Simulation summary

formula	system	functional	remark	result
amorphous porous organosilicate (SiCOH) with a 2:3 molar ratio of methyl groups to silicon (Si27C18O45H54 structural model)	reaction Si-O + NH3 → Si-NH2 + H-O of one molecule with one Si-O bond, for one representative 1.62 Å Si–O bond, attacked Si coordinated by 3 O and 1 C, leaving O by 2 Si, Si–O–Si angle 152°	PBE0-D3(BJ) on r²SCAN+rVV10 geometries	not checked against measurements; the glass is a bond-switching model	insertion energy of the intact molecule from the gas phase to a site beside the bond in the empty glass -0.38 eV
substitutional N at the O site in a-InGaZnO with In:Ga:Zn = 2:1:2	O site with d(O–Zn) = 1.96 Å and d(O–In) = 2.10, 2.18, 2.33 Å in the defect-free cell, εF at CBM, μ = ½E(N2) and ½E(O2)	HISS	a learned potential made the glass; not checked against measurements, and a related check on crystals missed; one site in one model; may include the glass's own relaxation; includes a lasting rearrangement of the glass	ΔEf (charge +1) 5.49 eV
silanol-terminated (101) alpha-cristobalite SiO2 with 4.9 Q³ Si-OH sites per nm²	ordered monolayer of the silanetriol C6H3F5O3Si (O-H* + R-Si(OH)3 → O-Si(OH)2R* + H2O, R = pentafluorophenyl), grafting density 2.45 molecules/nm², 1 per simulation cell	rev-vdW-DF2	not checked against measurements; the silanes aren't cross-linked	monolayer formation energy per molecule from the uncoated substrate and the vapor (negative values favorable) -1.04 eV; reaction energy per unit area relative to the uncoated surface and gas-phase molecules (negative = favorable) -2.5 eV/nm²
the gas-phase dissociation GaMe(O2CH)⁺ → GaMe + O2CH⁺ (rearranged)	-	ωB97M-V//ωB97X-D3(BJ)	not checked against measurements	dissociation energy D_0 3.93 eV